r2SCAN+rVV10 gives LiZnP (110) with a Ta3AlC2 (0001) overlayer a shortest distance across of 2.52 Å and an interface dipole of 1.92 eV.
r2SCAN+rVV10 gives YN (100) with a Pt (111) overlayer a shortest distance across of 2.17 Å and an interface dipole of 2.78 eV.
r2SCAN+rVV10 predicts that Ge3N4 (10-10) with a WN (10-10) overlayer has a shortest distance across of 1.89 Å and an interface dipole of 0.746 eV.
r2SCAN+rVV10 gives Fm-3m Al(110) on C2/c CaGa4O7(110) a shortest distance across of 1.79 Å and an interface dipole of 0.582 eV.
r2SCAN+rVV10 predicts that Pbcn W2C(010) on Pnma SrCaSi(001) has a shortest distance across of 1.96 Å.
r2SCAN+rVV10 predicts that LiH (100) with a Pt (100) overlayer has a shortest distance across of 1.66 Å and an interface dipole of 4.14 eV.
r2SCAN+rVV10 predicts that GaPO4 (0001) with a Mo3B2 (110) overlayer has a shortest distance across of 2.11 Å and an interface dipole of -0.466 eV.
r2SCAN+rVV10 predicts that Fm-3m Pd(110) on P42/mnm SnO2(110) has a shortest distance across of 2.08 Å and an interface dipole of -1.43 eV.
r2SCAN+rVV10 gives Ba4Sb2O (001) with a bcc W (111) overlayer a shortest distance across of 2.89 Å and an interface dipole of 1.81 eV.
r2SCAN+rVV10 predicts that P6/mmm LaZn5(10-10) on P21/c La2Si2O7(001) has a shortest distance across of 2.06 Å and an interface dipole of 1.61 eV.
r2SCAN+rVV10 gives InSbS3 (001) with a HfRu (111) overlayer a shortest distance across of 2.35 Å and an interface dipole of -0.338 eV.
r2SCAN+rVV10 gives cubic ZnS (110) with a ThN (100) overlayer a shortest distance across of 2.14 Å and an interface dipole of -2.09 eV.
r2SCAN+rVV10 gives Fm-3m Cu(100) on Pnma Ca2Si(001) a shortest distance across of 2.51 Å and an interface dipole of 2.15 eV.
r2SCAN+rVV10 gives KBr (100) with a CuTe (001) overlayer a shortest distance across of 3.90 Å and an interface dipole of 0.122 eV.
r2SCAN+rVV10 gives SrTiN2 (001) with an YB4 (110) overlayer a shortest distance across of 1.48 Å and an interface dipole of 3.16 eV.
r2SCAN+rVV10 predicts that Ca2Nb2O7 (110) with a Ti3AlN (110) overlayer has a shortest distance across of 1.82 Å and an interface dipole of -0.219 eV.